Compound & Symmetry & System & Functional & Remark & Result & expt. \\
\hline
NaLiTe$_2$ & P6$_3$/mmc, #194 & - & PBEsol & - & volume per atom 28.4 Å3/atom & - \\
In$_5$P$_2$As$_3$ & Imm2, #44 & - & GFN1-xTB (tight binding) & - & G$_{VRH}$ 17.81 GPa; Hill Young's modulus E$_H$ 48.49 GPa; ν (Hill average) 0.361; hardness (Vickers, empirical estimate) 2.689 GPa; longitudinal acoustic velocity (polycrystalline average) 3.967 km/s; transverse acoustic velocity v$_T$ in polycrystalline form 1.848 km/s & - \\
In$_2$Ga$_5$AlP$_8$ & P3m1, #156 & +2% uniaxial strain parallel to [1$\bar{1}$00] & GFN1-xTB (tight binding) & - & strain energy E$_s$ 2.692 meV per atom; σ$_{uniaxial}$ (tensile > 0) 1.876 GPa & - \\
BaCaF$_2$Cl$_2$ & R$\bar{3}$m, #166 & 4 GPa & PBE & - & conduction-band effective mass 0.93 m_e & - \\
YAl$_4$N$_5$ & R$\bar{3}$m, #166 & - & PET-MAD-S 1.6 (machine-learned potential) & without LO-TO splitting & highest Γ-point phonon frequency 804 cm^-1 & - \\
Sc$_2$AlN$_3$ & P$\bar{3}$m1, #164 & +2% uniaxial strain parallel to [11$\bar{2}$0] & PBEsol & - & unit cell dimension a 3.081 angstrom; c-axis length 14.93 angstrom; density 4.246 g cm⁻³; nearest-neighbor distance averaged over all atoms 2.134 angstrom; shortest bond length from N to its first coordination sphere 2.071 angstrom; longest center-to-vertex distance in the N coordination polyhedron 2.225 angstrom & - \\
InGaAsP & Pmm2, #25 & - & PBE & - & formation energy per atom -0.29 eV atom⁻¹ & - \\
HfSSe & P3m1, #156 & - & optB88-vdW & - & min. optical phonon freq. at Γ (imag. as negative) 100.3 cm^-1 & - \\
AlB$_4$P$_5$ & R3m, #160 & - & PET-MAD-S 1.6 (machine-learned potential) & - & elastic stiffness c44 91.89 GPa & - \\
B2 AlNi & Pm$\bar{3}$m, #221 & - & PBE & without LO-TO splitting & highest Γ-point phonon frequency 290 cm^-1 & - \\
In$_2$AsP & P$\bar{4}$m2, #115 & - & PBE & - & volume per atom 28.0 Å3/atom & - \\
baddeleyite TiO$_2$ & - & - & HSE06 & - & calculated E$_g$ (direct) 3.950 eV & TiO2 (anatase, I41/amd): smallest direct gap = 3.5 eV \\